Simulation summary

r2SCAN+rVV10 run on Cs8PaO6 [R-3] finished: volume = 34.7 Å³ per atom